With optB88-vdW, we obtain for Nb2V2C3 (C2/m) a calculated band gap of 0.00 eV.
With HSE06@PBE, we obtain for orthorhombic AgAlO6Zr2 (Pmm2, orthorhombic) a calculated band gap of 3.12 eV.
With ωB97X, we obtain for C10H7N3 (P-1) a calculated band gap of 8.17 eV.
With hybrid DFT (HSE06), we obtain for monoclinic CdHg2Mg2S8Zn3 (Pm, monoclinic) a calculated band gap of 1.97 eV.
With M08-HX, we obtain for tetragonal GeO4Sn (I-4m2, tetragonal) a calculated band gap of 7.35 eV.
Calculations on tetragonal Pd2PtTl (P4/mmm, tetragonal) ((001) plane strained biaxially by +1.6%) with PBEsol+DMFT yield a calculated band gap of 0.00 eV.
With r²SCAN+SOC, we obtain for orthorhombic Ag3Ba2Sn3SrY3 (Imm2, orthorhombic) a calculated band gap of 0.00 eV.
Calculations on monoclinic C14H10 (P21, monoclinic) (at a pressure of 1 GPa) with HSE06+D3 yield a calculated band gap of 3.58 eV.